Calculated properties

monoclinic C₁₄H₁₃NO₄ (Pc) by r²SCAN + SOC => valence-band spin-splitting energy 0.00 meV, conduction-band spin splitting 0.00 meV